Simulation summary

## LiSiGeAs3 [Cc, no. 9]
HSE06 results
formation energy referenced to the Imm2 phases of LiGe2As3 and LiSi2As3: -1.569 meV/atom